ordered In0.5Al0.5P0.5As0.5 (Pmm2, No. 25), ε_biax = +1.5% in the (001) plane by DFT (PBE) -> largest As–ligand distance in the first coordination shell 2.640 Å, strain along the (001) plane normal -1.562 %
GeSb2Te4, 2D sheet by HSE06 hybrid DFT (remark: doubtful) -> EA 4.2 eV